| crystal | system | method | farthest excursion of the struck atom (after a recoil of 6.91 eV) [Å] | farthest excursion of the struck atom (after a recoil of 9.95 eV) [Å] | farthest excursion of the struck atom (after a recoil of 11.9 eV) [Å] | farthest excursion of the struck atom (after a recoil of 14.3 eV) [Å] | farthest excursion of the struck atom (after a recoil of 17.2 eV) [Å] | farthest excursion of the struck atom (after a recoil of 18.8 eV) [Å] |
|---|---|---|---|---|---|---|---|---|
| Sb2Te3 | recoiling Te atom, tetradymite structure, bonded to 3 Sb, 140-atom cell at 0 K, at r2SCAN+rVV10's lattice, kicked along [0.68 -1 0.32 0.05], 28° from pointing at a bonded neighbour, on a line that passes 1.2 Å from the Te atom 4.1 Å ahead | r²SCAN molecular dynamics | 1.89 | 2.87 | 3.32 | 3.65 | 4.06 | 4.57 |